DFT results

We ran r2SCAN meta-GGA on SrCuAgSiSSe3 in P1 and found that its ΔHf is -0.91 eV/atom.
We ran HSE06 hybrid DFT on ScAu4Sn in F-43m and found that its ΔHf is -0.26 eV/atom.
We ran LAK on SrHfPd2Al in I-4m2 and found that its ΔHf is -0.54 eV/atom.
When BiAsO4 in Pbcn is calculated with r2SCAN meta-GGA, the ΔHf is -1.42 eV/atom. In experiments on BiAsO4 (phase not stated), the formation enthalpy is -795.21 kJ/mol, or -1.3736 eV/atom (298.15 K).